Calculations on Ge_Fe in rhombohedral FeBiO3 (space group R3c, rhombohedral) (substituted fraction x = 1/6) with PW91 (remark: doubtful: the moment doesn't fit the electron count, so bands are partly filled on this k-mesh) yield a total spin magnetic moment of the cell of 4.224 μ_B and a largest on-site spin moment of 3.814 μ_B. With DFT (PBEsol), we obtain for Ge_In in a sheet of InS (Ge doping level: 5.56%) (remark: doubtful: the moment doesn't fit the electron count, so bands are partly filled on this k-mesh) a total spin magnetic moment of the cell of 0.500 μ_B and a largest on-site spin moment of 0.058 μ_B. Calculations on Zn_Pt in Cu3Au-type Pt3Ni (Zn doping level: 16.7%) with DFT (PBEsol) (remark: doubtful) yield a total spin magnetic moment of the cell of 1.934 μ_B. Calculations on Sb_Se (site 1 of 6) in SnZrHfSe6 (space group P3m1, trigonal) (substituted fraction x = 1/24) with DFT (r2SCAN) (remark: doubtful: the moment doesn't fit the electron count, so bands are partly filled on this k-mesh) yield a total spin magnetic moment of the cell of 0.700 μ_B and a largest on-site spin moment of 0.115 μ_B. Calculations on a neutral rhenium-on-sulfur antisite defect in tetragonal ReSTe (space group I4̄m2, no. 119) (supercell of 24 atoms) with DFT (r2SCAN) yield a total spin magnetic moment of the cell of 3.003 μ_B and a largest on-site spin moment of 2.514 μ_B. Calculations on Si substituting for B in Zn2BVAs4 (space group I-4) (1 in 4) with DFT (PBEsol) yield a total spin magnetic moment of the cell of 0.926 μ_B and a largest on-site spin moment of 0.301 μ_B. With HSE03, we obtain for V_N (q = 0) (site 3 of 4) in Ge3Si3N8 (space group Imm2, orthorhombic) (supercell size: 28 atoms) (remark: doubtful) a total spin magnetic moment of the cell of 0.250 μ_B and a largest on-site spin moment of 0.056 μ_B. Calculations on a neutral Al interstitial in Al2GaP3 (space group P3m1) (24-atom cell) with DFT (PBE) (remark: doubtful: the moment doesn't fit the electron count, so bands are partly filled on this k-mesh) yield a total spin magnetic moment of the cell of 0.609 μ_B and a largest on-site spin moment of 0.027 μ_B. With DFT (PBEsol), we obtain for Ta_Ti (site 2 of 2) in VTi2HfO8 (space group Pm, monoclinic) (substituted fraction x = 1/4) (remark: doubtful: the moment doesn't fit the electron count, so bands are partly filled on this k-mesh) a total spin magnetic moment of the cell of 2.775 μ_B and a largest on-site spin moment of 1.155 μ_B. With WC, we obtain for Bi_Ge in hexagonal GeO2 (Bi doping level: 11.1%) a total spin magnetic moment of the cell of 1 μ_B and a largest on-site spin moment of 0.213 μ_B. With AM05, we obtain for F_i (q = 0) in monoclinic HfO2 (supercell size: 24 atoms) a total spin magnetic moment of the cell of 1 μ_B and a largest on-site spin moment of 0.448 μ_B. Calculations on P_Te (next to 3 W) in MoWTe4 (space group P-6m2, hexagonal) (substituted fraction x = 1/16) with DFT (PBE) (remark: doubtful: the moment doesn't fit the electron count, so bands are partly filled on this k-mesh) yield a total spin magnetic moment of the cell of 0.655 μ_B and a largest on-site spin moment of 0.145 μ_B. With r2SCAN+rVV10, we obtain for substitutional vanadium on the Mo site (next to 3 S and 3 Se) in Mo2W2S7Se (space group P3m1, trigonal) (V doping level: 16.7%) (remark: doubtful) a total spin magnetic moment of the cell of 0.239 μ_B and a largest on-site spin moment of 0.156 μ_B. Calculations on V_Ga (q = 0) (site 2 of 2) in AlGa2In3N6 (space group Cm, monoclinic) (supercell size: 36 atoms) with DFT (r2SCAN) yield a total spin magnetic moment of the cell of 3 μ_B and a largest on-site spin moment of 0.556 μ_B. Calculations on C_N (site 3 of 6) in AlGaN2 (space group P3m1, trigonal) (substituted fraction x = 1/24) with RPBE (remark: doubtful: the moment doesn't fit the electron count, so bands are partly filled on this k-mesh) yield a total spin magnetic moment of the cell of 0.750 μ_B and a largest on-site spin moment of 0.137 μ_B. Calculations on Zn_Cu in CuCsO2 (space group Cmcm, orthorhombic) (Zn doping level: 25%) with PBEsol+U yield a total spin magnetic moment of the cell of 1 μ_B and a largest on-site spin moment of 0.225 μ_B. With DFT (PBEsol), we obtain for Ge_P in Al3PAs2 (space group P3m1, trigonal) (+1.2% equibiaxial strain in (0001) ∥ cubic {111}, replacing 1 in every 4) (remark: doubtful) a total spin magnetic moment of the cell of 0.202 μ_B and a largest on-site spin moment of 0.034 μ_B. With vdW-DF-cx, we obtain for As_Se (next to 3 Nb) in NbVSe2S2 (space group P3m1, trigonal) (substituted fraction x = 1/8) (remark: doubtful) a total spin magnetic moment of the cell of 2.995 μ_B. Calculations on Ga substituting for Ti in TiO2-II (space group Pbcn) (25% Ga) with DFT (LDA) yield a total spin magnetic moment of the cell of 1 μ_B and a largest on-site spin moment of 0.243 μ_B. Calculations on Sb_Pd in PdK2Br4 (space group P4/mmm, tetragonal) (Sb doping level: 12.5%) with r2SCAN+D3(BJ) yield a total spin magnetic moment of the cell of 1 μ_B and a largest on-site spin moment of 0.579 μ_B. Calculations on Sb substituting for V in HfVO4 (space group Pmn21) (1 in 4) with DFT (PBE) yield a total spin magnetic moment of the cell of 4 μ_B and a largest on-site spin moment of 1.014 μ_B. With MS2, we obtain for Br substituting for S in rhombohedral Cr2S3 (space group R-3) (1 in 18) a total spin magnetic moment of the cell of 1 μ_B and a largest on-site spin moment of 3.346 μ_B. Calculations on Al_Co (next to 6 Co, 1 Ge and 6 Si) in Co4GeSi3 (space group R3, rhombohedral) (substituted fraction x = 1/16) with DFT (PBEsol) (remark: doubtful) yield a total spin magnetic moment of the cell of 0.220 μ_B and a largest on-site spin moment of 0.021 μ_B. Calculations on Si substituting for P in AlGaNP (space group R3m) (1 in 7) with HSE06+D4 (remark: doubtful) yield a total spin magnetic moment of the cell of 0.250 μ_B and a largest on-site spin moment of 0.047 μ_B.